Computed values

Compound  Symmetry  Case  Method  Remark  Result
polar orthorhombic HfO$_{2}$ (space group Pca2_1) with 6.25% of the cations replaced by Ca and 6.25% by W  -  σ = 0, Hf$_{28}$Ca$_{2}$W$_{2}$O$_{64}$ SQS (one configuration), monodomain, direction 1 = longest axis, direction 3 = +P defined from the fluorite structure  HSE06  not checked against measurements  elastic modulus C11 314 GPa; elastic modulus C22 387 GPa; elastic modulus C33 385 GPa; elastic modulus C23 122 GPa; elastic modulus C13 88 GPa; elastic modulus C12 116 GPa
rutile GeO2  P42/mnm  interstitial Mg, charge +2, no free-carrier scattering, 1e20 defects/cm³, 300 K, relaxation-time approximation  r²SCAN + T-matrix and Boltzmann transport  this method missed its lab check on dopants that give free carriers; the defect's scattering is probably a little low  phonon frequency at 50% thermal conductivity accumulation 3.5 THz; phonon MFP at 50% thermal conductivity accumulation 56 nm
initially bare Nb(110), after adsorbing 9.8 Br per nm²  -  reaction Br(g) → Br(surface), 0.92 nm² cell  RPBE//r²SCAN+rVV10  r2SCAN+rVV10 missed its lab check  mean energy of reaction for building up this coverage from zero -3.06 eV
a-InGaO (In:Ga = 1:1)  -  O atom (bonded to 2 In and 1 Ga; 2.67 Å from the defect) at an O vacancy holding two H (charge +2; as one H on metal and a hydroxyl; the missing O was bonded to 3 In and 1 Ga; nearest metals In at 2.0 Å, In at 2.2 Å, Ga at 2.4 Å, In at 2.8 Å and In at 3.8 Å)  r2SCAN  such values missed their lab check; a learned potential made the glass  ¹⁷O quadrupole coupling constant (C_Q) 4.97 MHz; quadrupolar asymmetry 0.58
gas-phase proton-transfer reaction SiH(CH$_{3}$)$_{2}$(NH$_{2}$) + NH$_{3}$ → SiH(CH$_{3}$)(NH$_{2}$)$_{2}$ + CH$_{4}$  -  -  ωB97X-D3(BJ)  -  molar reaction entropy Δ$_{r}$S at T = 298 K and p = 1 bar -4.6 J/(mol K); reaction zero-point energy change ΔE$_{ZPE}$ -0.2 kJ/mol
gaseous B(vinyl)2  -  name: divinylboron  G0W0@ωB97X-D3(BJ)//ωB97X-D3(BJ)  not checked against measurements  vertical ionization energy from occupied level 7 (counted from the HOMO, degenerate levels as one) 13.1 eV; vertical ionization energy from occupied level 8 (counted from the HOMO, degenerate levels as one) 14.7 eV; vertical ionization energy from occupied level 9 (counted from the HOMO, degenerate levels as one) 14.9 eV; vertical ionization energy from occupied level 10 (counted from the HOMO, degenerate levels as one) 16.0 eV; vertical ionization energy from occupied level 11 (counted from the HOMO, degenerate levels as one) 16.4 eV; vertical ionization energy from occupied level 12 (counted from the HOMO, degenerate levels as one) 19.5 eV
(0001) surface of β-Si$_{3}$N$_{4}$ bearing 6.0 NH$_{2}$ and 6.0 NH per square nanometer  -  band of the bend of NH bonded to two Si (3 modes per cell) at the reacting site before the step N-H* + HfCl4 → N-HfCl3* + HCl, 1.5 nm² surface cell  r²SCAN+rVV10  such values missed their lab check in r2SCAN+rVV10  lowest harmonic normal-mode frequency within the band 1208 cm^-1; harmonic vibrational frequency of the band's highest mode 1229 cm^-1; harmonic frequency (E ⊥ surface) 1226 cm^-1; infrared absorption wavenumber (harmonic approx., in-plane field) 1214 cm^-1
amorphous indium gallium zinc oxide with an atomic ratio of In:Ga:Zn = 5:1:6  -  O atom (bonded to 3 In; 2.68 Å from the defect) at an O vacancy holding one H (charge +1; as H on metal; the missing O was bonded to 3 In and 1 Ga; nearest metals Ga at 1.7 Å, In at 2.4 Å, In at 2.4 Å, In at 2.8 Å and Zn at 3.5 Å)  HSE06 on r²SCAN geometries  such values missed their lab check; a learned potential made the glass  ¹⁷O quadrupole coupling constant (C_Q) 5.29 MHz